Simulation summary

Task: estimate the r2SCAN+rVV10 result for ZnSe (P6₃/mmc, hexagonal).
Answer: energy relative to the zinc blende structure 303.9 meV/atom